{"compound": "Sr3Sb2O8", "space_group": "R-3m", "system": "ε_biax = +2% in the (0001) plane, all other strains zero", "method": "DFT (r2SCAN)", "mean nearest-neighbour (NN) spacing [Å]": 2.018, "shortest Sb nearest-neighbour distance [Å]": 1.869, "longest Sb bond length in the first coordination shell [Å]": 1.892}
{"compound": "Ru3Ni2Cu", "space_group": "P4mm", "system": "ε_biax = -2.25% in the (001) plane, all other strains zero", "method": "DFT (r2SCAN)", "mean nearest-neighbour (NN) spacing [Å]": 2.510, "shortest Ni nearest-neighbour distance [Å]": 2.441, "longest Ni bond length in the first coordination shell [Å]": 2.574}